With HSE, we obtain for Zn4H2SCl4 (P6_3mc, #186) a formation enthalpy of -0.87 eV per atom. With r2SCAN+rVV10, we obtain for ScZrAsTe (R3m, #160) a formation enthalpy of -1.40 eV per atom. Calculations on MgW4O12 (P1, #1) with r2SCAN+U yield a formation enthalpy of -2.24 eV per atom. Calculations on 2H-SiC (P63mc) with HSE yield a formation enthalpy of -0.27 eV per atom. In experiments on SiC (cubic, F-43m), the formation enthalpy is -66.9 kJ/mol (298 K). With r2SCAN+rVV10, we obtain for Zn3TeSe2 (Cc) a formation enthalpy of -0.72 eV per atom. Calculations on Cu2MgTe2 (R-3m, #166) with HSE06+D3 yield a formation enthalpy of -0.48 eV per atom. Calculations on SrSnSe2 (P4/mmm, #123) with r²SCAN yield a formation enthalpy of -1.39 eV per atom. Calculations on RaHfSe3 (C2/m) with r2SCAN+rVV10 yield a formation enthalpy of -1.89 eV per atom. Calculations on BaMn2Ge2 (I4/mmm) with r²SCAN yield a formation enthalpy of -0.49 eV per atom. Calculations on BiTa3O10 (Pmm2, #25) with r2SCANh yield a formation enthalpy of -2.45 eV per atom. Calculations on Sc4GeS3 (I4/mmm, #139) with r²SCAN yield a formation enthalpy of -1.86 eV per atom. Calculations on BAsO3 (Fdd2, #43) with r²SCAN yield a formation enthalpy of -1.88 eV per atom.